Computed values

Q: What does hybrid DFT (HSE06) give for a sheet of BiSbTe3 (+3% biaxial strain in its plane)?
A: The calculated energy gap is 0.90 eV.